Within r²SCAN with a full core hole, an O atom (neighbours Zn at 1.95 Å (which has 4 O), Zn at 2.14 Å (5 O), In at 2.24 Å (5 O), In at 2.27 Å (6 O)) in amorphous oxide of In and Zn in the atomic ratio 1:3 (quenched structure 6, no defects, broadening of 1 eV, energy axis shifted so the ZnO peak matches experiment) (remark: not checked against measurements; a learned potential made the glass) is found to have an oxygen K-edge photoabsorption cross section at peak 1 of 4 of 0.91 Mb, an O K-edge absorption cross section at the 2nd of 4 peaks of 0.93 Mb, an oxygen K-edge X-ray absorption cross section at peak 3 of 4 of 0.87 Mb and an O K-edge absorption cross section at the 4th of 4 peaks of 0.45 Mb.
A C atom (bonded to O and 2 C; one of 2 alike) of intact adsorbed acetylacetone (enol) on hydroxylated anatase TiO2(001), with 4.7 terminal OH per nm² (coverage 0.78 per nm²) was studied in HSE06 ΔSCF on r²SCAN+rVV10 geometries (remark: the real surface's full reconstruction is left out; less sure, as electrons probably drifted into a level that the hole pulls down), where its EB(C 1s) (adsorbate-free surface E_vac = 0, calibrated to one experimental line) equals 293.31 eV.
Within HSE06+D3(BJ)//r²SCAN+rVV10, a 6-atom Ir cluster on fluorinated α-Al2O3(0001), with 15.3 bridging F per nm² (unreacted with the surface) (remark: the same calculation in r2SCAN+rVV10 missed its lab check; the flat form isn't level) is found to have an energy of the non-flat (heaped or upright) geometry referenced to the flat-lying geometry of -0.56 eV.
Within HSE06 ΔSCF on r²SCAN geometries, the nearest metal to an H on metal at interstitial H (charge -1) in amorphous InGaZnO_x (In/Ga/Zn molar ratio 1/3/2) (remark: not checked against measurements; a learned potential made the glass; without the cell's charged background, about 0.2 eV higher per unit of positive charge; some sites include a lasting rearrangement of the glass; most sites probably have a lower form) is found to have a Ga 2p binding energy minus its mean value in the defect-free film (averaged over 12 Ga sites) of -0.30 eV, a Ga 2p CLS (min. of 12 Ga sites, site BE minus average Ga BE in the defect-free film) of -0.78 eV, a shift in Ga 2p core-electron binding energy (ΔCEBE) from the Ga average of the film without defects, maximum of 12 gallium sites of 0.07 eV, a site-averaged gallium 2p core-electron binding energy shift (ΔCEBE) for the 5 sites bonded to 3 oxygen and 1 hydrogen atoms, relative to the gallium mean in the defect-free film of -0.30 eV, a site-averaged gallium 2p core-electron binding energy shift (ΔCEBE) for the 6 sites bonded to 4 oxygen and 1 hydrogen atoms, relative to the gallium mean in the defect-free film of -0.30 eV and an In 3d binding energy minus its mean value in the defect-free film (averaged over 5 In sites) of -0.12 eV.
Within DD-PBE0 on HSE06 geometries, a defect pair of a sulfur-for-oxygen substitution and a scandium-for-hafnium substitution in monoclinic HfO₂ (charge 0, spin 1/2, on the O site with 3 Hf at a mean 2.08 Å, about C1 symmetry, nucleus: S with 2 O at 2.35 to 2.62 Å, 1 Sc at 2.41 Å and 3 Hf at 2.44 to 2.85 Å, part of the defect and with the most spin) (remark: this charge is never the stable one; the isotropic part lacks core polarization) is found to have an isotropic ³³S hyperfine constant of 31.8 MHz and a ³³S axial hyperfine coupling constant b (where A∥ = a + 2b) of 57.6 MHz.
An In atom (with a share of the trapped electrons; neighbours O at 2.11, 2.20, 2.21 and 2.27 Å; nearest metal In at 3.02 Å; 3.26 Å from the defect) at interstitial H (charge -1; as a hydroxyl; nearest metals Zn at 2.4 Å, Zn at 2.5 Å, Ga at 2.9 Å, Ga at 3.2 Å and In at 3.3 Å) in amorphous InGaZnO_x (In/Ga/Zn molar ratio 3/1/2) was studied in HSE06 on r²SCAN geometries (remark: such values missed their lab check, which had only other elements; a learned potential made the glass; it may ionize in a larger cell; metals trap two of the electrons, and in HSE06 such forms are almost never as stable as charge +1; includes a lasting rearrangement of the glass), where its ¹¹⁵In quadrupolar coupling constant C_Q equals 311 MHz and its asymmetry parameter of the nuclear quadrupole interaction equals 0.36.
the gas-phase ligand exchange Ti(CH3)Cl3 + SiH2Cl2 → TiH(CH3)Cl2 + SiHCl3 was studied in ωB97X-D3(BJ), where its entropy of reaction at 298 K and 1 bar equals 12.7 J/(mol K) and its ZPE contribution to the enthalpy of reaction equals -6.3 kJ/mol.
Within ωB97M-V//r²SCAN+rVV10, the ligand transfer F* + SiCl2(CH3)2 → Cl* + SiFCl(CH3)2, which hands Cl to a top Li atom (originally bonded to 5 F) on LiF (100) (periodic surface cell, 1.18 nm² in area) (remark: not checked against measurements) is found to have an adsorption energy E_ads prior to reaction, with negative values for exothermic adsorption of -0.39 eV, a reaction energy with products still adsorbed, relative to the separated reactants of 0.37 eV and a ΔEr between separated reactants and separated products, surface in its lowest-lying structure found of -0.20 eV.
Au on Ge's site in rutile GeO2 (space group P42/mnm) (charge -1, spin 1, about D2h symmetry, nucleus: O with 2 Ge at 1.82 to 1.84 Å and 1 Au at 2.08 Å, 2.08 Å from the atom with the most spin, mean of 4 alike) was studied in HSE06, where its Np↑ − Np↓ in the atom's PAW sphere equals 0.129 electrons.
the oxidation of the Si–Ge bond in the SiGe cluster model Si(GeH₃)(OH)₂-GeH₃ by H₂O₂ in aqueous solution (multistep oxidation in 1 M etchant with 2 extra explicit solvent waters) was studied in PBE0-D3(BJ)/SMD//B3LYP-D4 (remark: this method missed its lab check; the change with temperature is unreliable; a lower path may exist; ωB97M-V's barriers for Ge and SiGe are far above those from measured etch rates), where its log10 of the per-bond transition state theory rate in s⁻¹ at 80 °C in 1 M etchant equals -3.6.
Within r²SCAN molecular dynamics, the recoil ejection of SiCl from the surface of HCl-modified (0.9 nm⁻²) reconstructed a-Si₃N₄ surface with NH₂ and NH (31.97 eV kick of the SiCl group as a whole away from the surface along its normal, attached through 3 Si-N bonds, Si 2.31 Å below the topmost atom, 1.16 nm² cell at 0 K, one trajectory, fragment = kicked atoms with any co-departing ligands, minus dropped ones) (remark: a learned potential made the glass) is found to have a peak restoring force F_max on the ejecting fragment of 9.85 eV/Å and a height gained by the departing fragment at the maximum pull-back force of 0.96 Å.
Within r²SCAN, P21/c-phase HfO₂ with 6.25% of the cation sites taken by Sc and 3.12% of the anion sites taken by H (unstressed, disorder represented by a single Hf₃₀Sc₂O₆₂H₂ quasirandom cell) is found to have a mean static relative permittivity at constant strain of 17.2, a lowest eigenvalue of the clamped static dielectric tensor of 14.5, an intermediate principal low-frequency dielectric constant at constant strain, ionic plus electronic of 17.9 and an ε_max^S (static, largest principal value) of 19.3.
Within B3LYP-D4/C-PCM with no outer waters, aqueous [Pb(C3H3O4)(H2O)3]⁺ (roughly square pyramidal, singlet, ligand bound by 2 carboxyl O, protonated at carboxyl O; ligand, in any protonation state: malonate) is found to have a harmonic wavenumber of the highest-frequency mode of 3830 cm-1.
Within r²SCAN, an O atom (bonded to 2 In, 1 Ga and 1 Zn; 3.65 Å from the defect) at interstitial H (charge +1; as a hydroxyl; nearest metals In at 2.6 Å, In at 2.6 Å, In at 2.6 Å, Ga at 2.7 Å and In at 2.8 Å) in amorphous In-Ga-Zn oxide (In:Ga:Zn = 3:1:1) (remark: not checked against measurements; a learned potential made the glass; includes a lasting rearrangement of the glass; without the cell's charged background, about 0.2 eV higher per unit of positive charge; with the core hole its sign may differ) is found to have an initial-state O 1s core-level binding energy shift relative to the O average in the defect-free film of 0.10 eV and a change in the atom's initial-state O 1s binding energy on introducing the defect of -0.19 eV.
Within r²SCAN, substitutional C on the P site at the Ga-core 30° Shockley partial in GaP (space group F-43m) (Burgers vector 1/6⟨112⟩, line along ⟨110⟩, glide plane (111), core structure: glide set, with its core atoms paired along the line, one defect per 15.4 Å of line) (remark: this method missed its lab check in Si; includes the potential of a charged line, which depends on the cell) is found to have a binding energy to the dislocation in charge state -1 (positive = attractive) of 0.09 eV.
A Ga atom (with a share of the trapped electrons; neighbours O at 1.87, 1.92 and 1.93 Å; nearest metal Ga at 2.52 Å; 1.55 Å from the defect) at an O vacancy (charge 0; the missing O was bonded to 2 Ga and 1 Zn; nearest metals Ga at 1.5 Å, Ga at 1.6 Å, Zn at 2.4 Å, Zn at 3.1 Å and Ga at 3.2 Å) in amorphous oxide of Ga and Zn in the atomic ratio 2:1 was studied in LAK on r²SCAN geometries (remark: such values missed their lab check; a learned potential made the glass), where its ⁷¹Ga QCC (C_Q) equals -19.1 MHz and its asymmetry parameter of the nuclear quadrupole interaction equals 0.72.
Within transition-state theory on r²SCAN+rVV10, a single Rh adatom at an A step (with a square microfacet) of Re(0001) (remark: this method missed its lab check on barriers; the prefactor is assumed, and may be tenfold off) is found to have a per-path rate constant for interlayer exchange down the step at 25 °C of 0.20 s⁻¹, a per-path rate constant for interlayer exchange down the step at 100 °C of 90 s⁻¹, a per-path rate constant for interlayer exchange down the step at 250 °C of 96000 s⁻¹ and a per-path rate constant for interlayer exchange down the step at 400 °C of 4.6e+06 s⁻¹.
Within r²SCAN ΔSCF on r²SCAN+rVV10 geometries, an O atom (bonded to P of the surface) of reacted N2O (split into N2 (with no bond to the surface) and O (on P)) on clean InP(110) (areal coverage of 0.68 per square nanometer) (remark: not checked against measurements; other products may be lower) is found to have an O 1s binding energy shift relative to O bonded to N in gas-phase N₂O of -7.73 eV, an initial-state contribution to the O 1s core-level shift relative to O bonded to N in gas-phase N₂O of -3.77 eV and a core-hole screening part of the O 1s CLS relative to O bonded to N in an isolated N₂O molecule of -3.96 eV.
A defect pair of an arsenic-for-silicon substitution and a silicon vacancy in 4H-CSi (space group P6₃mc) (Si h site and Si k site, spin polarization 3 μB at q=0, 2 μB at q=-1, metastable atomic arrangement at q=-1) was studied in HISS (remark: the same atoms are lower as another defect; the spin is unsure; this method missed its lab check), where its trap level Et − Ev (-1/0) equals 2.28 eV and its trap depth Ec − Et (-1/0) equals 1.40 eV.
An S atom (in F4S; bonded to 4 F) of reacted SF6 (split into F4S (on La) and 2 × F (on La)) on clean hexagonal La₂O₃(0001) (areal coverage of 0.83 per square nanometer) was studied in PBEsol ΔSCF on r²SCAN+rVV10 geometries (remark: not checked against measurements; other products may be lower; a little less sure, as it converged slowly), where its shift in S 2p3/2 core ionisation energy relative to sulfur attached to 6 F in SF₆ gas equals -5.41 eV.
Within optB88-vdW on rev-vdW-DF2 geometries, an ordered monolayer of the thiol C6HF5S (R-SH → RS* + ½ H2, R = pentafluorophenyl) on pristine (111) facet of Ni (areal density 3.21 nm⁻², 2-molecule supercell) (remark: not checked against measurements; noisy by about 0.05 eV) is found to have a work function of the bare surface of 5.38 eV.
the V_GaH_2 complex near the Al₂SiO₅/GaN(0001) interface (3.5 Å deep in GaN, interface 1, Ga-face (0001) GaN/Al₂SiO₅) was studied in HSE06 (remark: one site in one model), where its net spin moment of the cell at charge 0 equals 1 μB and its largest atomic Hirshfeld spin population, on N, charge state 0 equals 0.73 μB.
Within r²SCAN, a Ga atom (bonded to 5 O; to 4 O without the defect; 3.43 Å from the defect) at interstitial H (charge -1; as a hydroxyl; nearest metals Ga at 2.5 Å, Ga at 2.6 Å, Ga at 3.1 Å, Ga at 3.1 Å and Ga at 3.2 Å) in a-Ga₂O₃ (remark: not checked against measurements; a learned potential made the glass; metals trap two of the electrons; includes a lasting rearrangement of the glass; without the cell's charged background, about 0.2 eV higher per unit of positive charge; with the core hole its sign may differ) is found to have an initial-state Ga 1s core-level binding energy shift relative to the Ga average in the defect-free film of 0.10 eV and a change in the atom's initial-state Ga 1s binding energy on introducing the defect of 0.03 eV.
surface-bound Al(C₂H₅)₂I on aluminum-terminated Al₃Ta(110) was studied in r²SCAN+rVV10//rev-vdW-DF2 (remark: the same calculation in rev-vdW-DF2 missed its lab check on binding energies; some starts fell apart, so it may be short-lived), where its free energy of adsorption with harmonic vibrational contributions at 300 °C and 10 Pa equals -0.25 eV and its free energy of adsorption with harmonic vibrational contributions at 400 °C and 10 Pa equals 0.04 eV.